DFT results

Q: What does DFT (r2SCAN) give for Ta at the Hf position in GeHfO3 (R3m, rhombohedral) (substituted fraction x = 1/9)?
A: The net spin moment of the cell is 0.998 μB and the largest spin moment on one atom is 0.584 μB.